DFT results

When the (010) surface of MgZn3O4 in P21/m (6.0 Å film) is calculated with DFT (PBEsol) (remark: doubtful: the cell isn't fully relaxed), the electron affinity is 4.52 eV.
When the monoclinic cesium thallium chloride Cs₂Tl₃Cl₅ (100) surface in C2/m, monoclinic (thickness t = 6.7 Å) is calculated with HISS, the electron affinity is 1.73 eV.